First-principles data

We ran r2SCAN meta-GGA on Mg4Ni2Ga3 in C2/m and found that its unscreened Drude plasma frequency ħω_p is 4.89 eV, its smallest principal Drude plasma energy ħω_p is 4.03 eV, its first (lowest) plasmon energy is 14.07 eV, its plasmonic figure of merit −ε′/ε″ at 633 nm is 0.42, its solar absorptance αs (opaque) is 36 % and its luminous transmittance T_lum for a 10 nm thin film is 26 %.

When CaSc2Se3 in No. 71 is calculated with r2SCAN meta-GGA, the 44 component of the elastic stiffness tensor in Voigt notation is 31.2 GPa, the 55 component of the elastic stiffness tensor in Voigt notation is 78.4 GPa and the 66 component of the elastic stiffness tensor in Voigt notation is 32.6 GPa.

We ran r2SCAN+rVV10 shifted to the HSE06 gap on selenium monosulfide in No. 19 and found that its long-wavelength limit of the optical refractive index n∞ is 2.60, its ε∞ is 6.78, its optical constant n at 589 nm is 2.91, its long-wavelength refractive-index anisotropy is 0.275, its optical birefringence at 589 nm is 0.377 and its direct optical absorption onset E_onset at 1 μm⁻¹ is 2.31 eV.

We ran r2SCAN meta-GGA on Lu3Y13O24 in C2 and found that its oxygen 2p occupation number per atom is 4.9 and its O 2p-band center vs. VBM (occupied states) is -1.56 eV.

We ran r2SCAN meta-GGA on La5Ga2Ge in No. 140 and found that its intraband plasma frequency is 1.76 eV, its √⟨v_F²⟩ is 2.24 ×10⁵ m/s, its ρ0λ product is 38.2 ×10⁻¹⁶ Ω m², its ωp,min is 1.67 eV, its plasma frequency along the direction where it is highest is 1.92 eV and its product of bulk resistivity and mean free path (ρ0λ) along the optimal axis is 33.1 ×10⁻¹⁶ Ω m².

We ran r2SCAN meta-GGA on YbRuIrSi2 in No. 119 and found that its net magnetization is 0.042 T and its P(EF) is -57 %.

We ran r2SCAN meta-GGA on BaSrPd4Ge2 in No. 187 and found that its E_f is -0.68 eV/atom.

When MgRh2RuO6 in No. 146 is calculated with r2SCAN meta-GGA, the ab-plane hole mass is 7.6 m_0 and the hole effective mass along the c axis is 2.7 m_0.

We ran r2SCAN + spin-orbit coupling on C7H5LaO7S in No. 2 and found that its spin splitting ΔEVB is 0.00 meV, its valence-band spin-splitting constant is 0.00 eV Å, its SOC-induced conduction-band spin splitting is 0.00 meV and its spin-splitting coefficient αCB is 0.00 eV Å.

When Mg2Ni2Ge3 in No. 12 is calculated with r2SCAN meta-GGA, the N(EF) is 0.34 per eV per atom.

We ran r2SCAN meta-GGA on Fe3B4 in No. 71 and found that its real part ε1 of the complex permittivity for 633 nm light is 4.6 and its imaginary relative permittivity (2nk) at 633 nm is 18.

When NaBa3PaO6 in No. 167 is calculated with r2SCAN meta-GGA, the energy above the ground-state hull is 0.0 meV per atom, the cohesive energy of the solid is 5.91 eV/atom, the density is 6.30 g/cm^3 and the spin-orbit-corrected formation energy per atom is -3.143 eV/atom.

When ZrP5 in P21/m is calculated with r2SCAN meta-GGA, the N(EF) is 0.24 per eV per atom.

When ZrPd5Au2 in Pbam is calculated with r2SCAN meta-GGA, the spectral reflectance R(λ) at 450 nm is 56 %, the spectral reflectance R(λ) at 550 nm is 56 %, the spectral reflectance R(λ) at 633 nm is 60 % and the spectral reflectance R(λ) at 650 nm is 61 %.

We ran r2SCAN meta-GGA on Fe4BiAs12 in No. 204 and found that its bandgap calculated with spin–orbit coupling (SOC) is 0.00 eV.

When TiPtZn2 in No. 11 is calculated with r2SCAN meta-GGA, the D(EF) with spin-orbit interaction is 0.39 per eV per atom and the spin-orbit-corrected cohesive energy E_coh is 3.77 eV/atom.

We ran r2SCAN + spin-orbit coupling on MgZnW2N4 in P-3m1 and found that its spin splitting ΔEVB is 0.00 meV, its valence-band spin-splitting constant is 0.00 eV Å, its SOC-induced conduction-band spin splitting is 0.00 meV and its spin-splitting coefficient αCB is 0.00 eV Å.

We ran r2SCAN+rVV10 shifted to the HSE06 gap on strontium nitride bromide in No. 194 and found that its no(589 nm) is 2.21 and its RI at 589 nm (along c) is 2.23.

We ran r2SCAN meta-GGA on YZrIr4 in No. 216 and found that its 11 component of the elastic stiffness tensor in Voigt notation is 352 GPa, its 12 component of the elastic stiffness tensor in Voigt notation is 181 GPa and its 44 component of the elastic stiffness tensor in Voigt notation is 134 GPa.

We ran r2SCAN+rVV10 on C8H16N4O5 in No. 4 and found that its nitrogen 2p occupation number per atom is 3.7 and its N 2p-band center vs. VBM (occupied states) is -5.75 eV.

When YPd5Sn in No. 123 is calculated with r2SCAN meta-GGA, the N(EF) is 0.18 per eV per atom.

We ran r2SCAN+rVV10 on Ba4InN in No. 63 and found that its relative change in magnetic moment per unit volumetric strain, (dM/M)/(dV/V) is 3.65 and its bulk modulus is 12.7 GPa.

We ran r2SCAN meta-GGA on NiPd5Zn4 in No. 123 and found that its relative change in magnetic moment per unit volumetric strain, (dM/M)/(dV/V) is 1.14 and its bulk modulus is 163 GPa.

When C3H2AgN3O3 in P21/c is calculated with r2SCAN+rVV10, the mean Bader charge on silver atoms is 0.76 e, the mean Bader charge on carbon atoms is 1.00 e, the mean Bader charge on oxygen atoms is -0.78 e, the mean Bader charge on nitrogen atoms is -0.82 e and the mean Bader charge on hydrogen atoms is 0.51 e.

When Tl2Mn2Br7 in No. 2 is calculated with r2SCAN+U+rVV10, the magnetization M is 0.00 μB/atom.

When Sc3RhSi3 in No. 12 is calculated with r2SCAN meta-GGA, the unscreened Drude plasma frequency ħω_p is 2.48 eV, the smallest principal Drude plasma energy ħω_p is 2.31 eV, the first (lowest) plasmon energy is 17.00 eV, the solar absorptance αs (opaque) is 50 %, the luminous transmittance T_lum for a 10 nm thin film is 30 % and the hyperbolic bandwidth is 0.00 eV.

We ran r2SCAN+rVV10 on Eu2H2IBr in No. 99 and found that its absolute local spin moment on Eu including SOC is 6.68 μB and its net spin moment μS from a spin-orbit calculation is 13.96 μB per formula unit.

When Na2CaGeCl6 in R3 is calculated with r2SCAN+rVV10, the conduction-band density-of-states effective mass is 9.4 m_0, the effective density of states in the conduction band at 300 K is 7.3e+20 per cm³, the energy distance from the lowest conduction band to the next is 0.02 eV, the effective mass of holes is 4.9 m_0, the hole density-of-states effective mass is 4.5 m_0 and the effective density of states in the valence band at 300 K is 2.4e+20 per cm³.

We ran r2SCAN meta-GGA on V3WMo4 in No. 123 and found that its real part ε1 of the complex permittivity for 633 nm light is -1.8 and its imaginary relative permittivity (2nk) at 633 nm is 26.

When V5GaC2 in Immm is calculated with r2SCAN meta-GGA, the volume-normalised absorption cross-section of a small spherical particle in water over 400–700 nm is 13 μm²/μm³ and the volume-normalised absorption cross-section of a small spherical particle in water over 700–1350 nm is 4.7 μm²/μm³.

When MoFeB in Pnma is calculated with r2SCAN meta-GGA, the N(EF) is 0.50 per eV per atom.

When TaNb2Mn in No. 139 is calculated with r2SCAN meta-GGA, the mean Bader charge on tantalum atoms is 0.22 e, the mean Bader charge on niobium atoms is 0.24 e and the mean Bader charge on manganese atoms is -0.70 e.